Relaxed structures from a DFT study of the gas-phase ligand exchange Pt(CH3)2(CO)2 + AlH3 → PtH(CH3)(CO)2 + AlH2(CH3)

They can include metastable forms and fragments. Learned potentials proposed many of the starting structures.

The products' complex (1 Al, 4 C, 9 H, 2 O and 1 Pt atoms, singlet), relaxed in ωB97X-D3(BJ):
17
pbc="F F F"
Pt -0.577 0.091 1.297
C 0.067 1.854 0.407
H 1.147 1.871 0.222
H -0.45 2.057 -0.543
H -0.177 2.671 1.11
C 1.762 -0.438 -1.65
H 2.536 -0.52 -0.869
H 1.733 0.611 -1.988
H 2.104 -1.048 -2.505
C -0.868 -1.635 2.21
O -0.954 -2.633 2.733
C -2.453 0.554 0.747
O -3.475 0.853 0.377
Al 0.025 -1.079 -1.019
H -1.321 -0.535 -1.704
H 0.97 -0.121 1.559
H -0.068 -2.551 -0.385

The reactants' complex (1 Al, 4 C, 9 H, 2 O and 1 Pt atoms, singlet), relaxed in ωB97X-D3(BJ):
17
pbc="F F F"
Pt -0.188 0.408 0.707
C 0.268 -1.611 0.847
H -0.562 -2.267 0.545
H 0.489 -1.812 1.911
H 1.151 -1.878 0.253
C 1.762 0.622 0.034
H 2.041 1.652 -0.23
H 1.948 -0.019 -0.841
H 2.421 0.275 0.848
C -0.42 2.362 0.464
O -0.494 3.473 0.272
C -2.012 -0.047 1.349
O -3.035 -0.37 1.701
Al -0.771 -0.181 -1.801
H -0.647 1.338 -2.292
H -2.241 -0.705 -1.436
H 0.289 -1.24 -2.332
